Simulation summary

| crystal | symmetry | case | theory | remark | result |
|---|---|---|---|---|---|
| Sc4BiS2(130) surface | Cmcm, No. 63 | Bi-terminated, with Sc beneath | r2SCAN meta-GGA | - | E_surf 0.7 J/m2 |
| Sr3BCNCl2(101) surface | Pnma, No. 62 | terminated by half a plane of Sr, with C, half a plane of Sr and Cl beneath | r2SCAN meta-GGA | - | calculated surface band gap 1.67 eV |
| Ba2SrWO6 | C2/m, No. 12 | nitrogen-on-oxygen substitution, 8j position, fractional coordinates 0.04, 0.27, 0.32, at the defect's most favourable allowed chemical potentials | r2SCAN with HSE06 band edges | - | energy of defect formation with the Fermi level at the gap centre 1.78 eV |
| LaGa2Al2(101) surface | I4/mmm, No. 139 | Al-terminated, with Ga beneath | r2SCAN meta-GGA | - | workfunction 4.5 eV |
| polar orthorhombic hafnium oxide | Pca21, No. 29 | oxygen vacancy neighboring a strontium-on-hafnium substitution | PBE0 | - | metastable ε(+/0) − Ev 1.05 eV |
| Ru2NbIn | Fm-3m | (110) surface, ending in Ru2NbIn over Ru2NbIn | r2SCAN meta-GGA | - | workfunction 4.4 eV |
| BaAu2(SO4)4(100) surface | C2/m, No. 12 | terminated by 2 O, with S2O2 beneath | r2SCAN meta-GGA | - | displacement of surface oxygen atoms away from the middle of the slab -0.03 Å |
| MgCdO2 | R3m, No. 160 | nitrogen-on-oxygen substitution, Wyck. 3a, frac. coords. 0 0 0.89, most defect-favoring growth limit | r2SCAN with HSE06 band edges | - | energy of defect formation with the Fermi level at the gap centre 3.41 eV |
| Cu2ZnSiTe2Se2(111) surface | Fmm2, No. 42 | terminated by half a plane of Zn, with Se beneath, from the bulk band edges | HSE06 hybrid DFT | - | ionization potential (IP) 5.5 eV |
| CaCu2S2 | P-3m1, No. 164 | lithium-on-calcium substitution, under the most favorable growth conditions for the defect | r2SCAN with HSE06 band edges | - | energy of defect formation with the Fermi level at the gap centre -0.63 eV |
| AgPdCl4 | P-1, No. 2 | - | r2SCAN+rVV10 | - | shortest Pd–Cl distance 2.30 Å; shortest Ag–Cl distance 2.45 Å |
| palladium(II) selenide | P42/mbc, No. 135 | palladium self-interstitial, under the most favorable growth conditions for the defect | r2SCAN with HSE06 band edges | further charges may be stable | energy of defect formation with the Fermi level at the gap centre 1.20 eV |
| β-rhenium tetrachloride(011) surface | - | Cl-terminated, with Cl, Cl and Cl beneath | r2SCAN+rVV10 | - | average surface stress (fxx + fyy)/2 (positive in tension) 0.0 N/m |
| β-silicon nitride | - | phosphorus–vacancy pair moving on the nitrogen sublattice, q = +1 | CCSD(T) embedded in RPA+ | At the highest saddle the closed shell isn't the lowest electronic state; this method missed its lab check | diffusion barrier along [0 0 1] 5.00 eV |
| orthorhombic thallium iodide(111) surface | - | I-terminated, with Tl beneath | r2SCAN+rVV10 | - | average surface stress (fxx + fyy)/2 (positive in tension) 0.0 N/m |
| CsNi2F6 | Fd-3m | (110) surface, ending in CsNiF2 over 2 F | r2SCAN meta-GGA | - | workfunction 5.0 eV |
| TbCo3B2(11-20) surface | P6/mmm, No. 191 | terminated by half a plane of Co, with TbCoB2 beneath | r2SCAN meta-GGA | - | E_surf 2.8 J/m2 |
| TbAl2Si2(10-10) surface | P-3m1, No. 164 | AlSi-terminated, with AlSi beneath | r2SCAN meta-GGA | - | workfunction 4.7 eV |
| BiSiTe3(10-17) surface | R-3, No. 148 | Te-terminated, with Te (out of SiTe), Si (out of SiTe), BiTe and Te beneath, from the bulk band edges | r2SCAN+rVV10 | - | ionization potential (IP) 5.0 eV |
| SrTaF7 | P21/m, No. 11 | lithium-on-strontium substitution | HSE06 hybrid DFT | further charges may be stable | ε(+/−) − Ev 1.43 eV; Ec − ε(+/−) 6.41 eV |
| Sc4CN(20-1) surface | P2/m, No. 10 | Sc-terminated, with Sc, C and Sc beneath | r2SCAN meta-GGA | - | workfunction 3.6 eV |
| Au | Im-3m | (100) surface, ending in half a plane of Au over Au | r2SCAN meta-GGA | - | average surface stress (fxx + fyy)/2 (positive in tension) 1.2 N/m |
| LaGaTiO5 | C2/c | (100) surface, ending in O over O and LaGaTiO, from the bulk band edges | r2SCAN meta-GGA | - | conduction band minimum below the vacuum level 3.2 eV |
| tetragonal BaTiO3 | P4mm | interstitial Mo | r2SCAN with HSE06 band edges | further charges may be stable; By its imaginary polar vibration the perfect crystal would distort at 0 K, and these numbers are for the undistorted form | ε(2+/+) − Ev 2.80 eV; Ec − ε(2+/+) 0.52 eV |